DFT results

Task: estimate the vdW-DF3-opt2 result for Al$_{2}$PN [#123].
Answer: mean atomic volume 13 Å³/atom

Q: What does DFT (PBEsol) give for CaLaRh4In2 [P-6m2]?
A: The electronic density of states near the Fermi level (within about 0.4 eV) is 0.677 states/eV per atom.

Task: estimate the DFT (PBEsol) result for TiV2Cr [P4/mmm].
Answer: formation energy from the elements 0.0 eV/atom

Task: estimate the r2SCAN+rVV10 result for the (101) facet of Co$_{2}$Cu$_{5}$ [#139] (10.0 Å thick film) (remark: doubtful: it includes the strain energy of another functional's geometry).
Answer: E$_{surf}$ 2.4 J/m2

Task: estimate the DFT (r2SCAN) result for the (11$\bar{2}$0) facet of ordered Cd$_{0.6}$Zn$_{0.4}$Se$_{0.2}$Te$_{0.8}$ [#160] (4.4 Å thick film).
Answer: E$_{surf}$ 0.2 J/m2

Q: What does DFT (r2SCAN) give for a palladium substitutional on lithium in LiLa$_{2}$FeO$_{6}$ [#148] (1-in-4 replacement) (remark: not the ground state)?
A: The net spin magnetic moment per cell is 15 μB and the largest on-site spin moment is 3.165 μB.

Q: What does HSEsol give for Ca$_{2}$CuO$_{2}$Cl$_{2}$ [#139]?
A: The electronic density of states near the Fermi level (within about 0.2 eV) is 0.089 states/eV per atom.

Task: estimate the r2SCAN+SOC result for a neutral Ti-on-Ta antisite in Ti2TaMo3 [P3m1] (36-atom cell).
Answer: electronic density of states near the Fermi level (within about 0.4 eV) 0.995 states/eV per atom